According to DFT (r2SCAN), the (100) surface of PdZrSb2 [P4/nmm] (8.5 Å film) has an average nearest-neighbor distance of 2.783 Å, a film thickness measured between the outermost atomic centers of 6.883 Å and a shortest interatomic distance d_min of 2.589 Å.